DFT results

| Compound | Symmetry | Theory | Bulk elastic modulus [GPa] |
|---|---|---|---|
| Mo2SnS6 | P-3m1 | rVV10 | 47 |